At the LAK on r²SCAN geometries level, a Zn atom (bonded to 4 O; 2.45 Å from the defect) at interstitial H (charge +1; as a hydroxyl; nearest metals Zn at 2.3 Å, In at 2.3 Å, Zn at 2.4 Å, Ga at 2.7 Å and Zn at 3.0 Å) in amorphous multicomponent oxide with In, Ga and Zn cations in a mole ratio of 2:1:3 (remark: such values missed their lab check; a learned potential made the glass) shows a ⁶⁷Zn quadrupolar coupling constant C_Q of 28.2 MHz.
According to rev-vdW-DF2 on r²SCAN+rVV10 geometries, the reaction Si-H + NH3 → Si-NH2 + H2 of one molecule with one Si-H bond in hydrogenated amorphous silicon carbonitride (a-SiCN:H, 21 at.% H, Si46N32C26H28 cell) (min. found across such bonds) (remark: the same calculation in r2SCAN+rVV10 missed its lab check on reaction energies; the glass is a bond-switching model; this glass's gap and easiest reactions may be those of defects) has a net reaction energy (zero at infinitely separated molecule and glass, byproduct evolved as free gas, exothermic negative) of -0.82 eV.
According to PBE0-D3(BJ)//ωB97X-D3(BJ), the gas-phase dissociative ionization e⁻ + InH(NEt2) → In(NEt2) + H⁺ + 2 e⁻ (remark: not checked against measurements) has a thermochemical threshold E_th(0 K) of 14.65 eV.
According to LAK on r²SCAN geometries, an O atom (bonded to 1 In and 2 Ga; 3.82 Å from the defect) at interstitial H (charge -1; as H on metal; nearest metals In at 1.7 Å, Zn at 2.8 Å, Ga at 3.6 Å and Ga at 3.8 Å) in InGaZnO4 in a low-density amorphous state at 4.75 g/cm³ (remark: such values missed their lab check; a learned potential made the glass; usually not the lowest form at this charge) has a ¹⁷O quadrupole coupling C_Q (eQV_zz/h) of 3.58 MHz.
According to optB88-vdW//r²SCAN+rVV10, the reaction Ru(tmm)(CO)3 → Ru(tmm)(CO)2* + CO* (Ru(tmm)(CO)3 = tricarbonyl(trimethylenemethane)ruthenium) at a full inhibitor layer of butanethiol (bound by BuSH → C4H9S* + ½ H2; 5.4 per nm²), less one molecule per cell, on bare Pt(111) (1.67 nm² cell) (remark: not checked against measurements) has a reaction energy before product desorption, relative to the separated reactants of -0.36 eV.
According to optB88-vdW//PBE0-D3(BJ), the gas-phase reaction SiCl3OCH(CH3)2 → CH3CHCH2 + SiCl3OH (remark: not checked against measurements) has a ΔH_rxn at 298 K of 67.8 kJ mol⁻¹.
According to DFT-r2SCAN, a missing nitrogen atom in beta-trisilicon tetranitride in P63/m, no. 176 (lowest-energy structure taken separately for each charge) (remark: not checked against measurements) has a (+/0) defect level above the top of the valence band of 2.22 eV, a pressure dependence of the (+1/0) level above E_V, d(E_T − E_V)/dP of 4 meV/GPa and a d[E_C − ε(+1/0)]/dP of 11 meV/GPa.
According to PBEsol + defect scattering theory, Pd on Ag's site in Ag in Fm-3m has a specific residual resistivity (dilute limit) of 0.442 μΩ cm per at.%.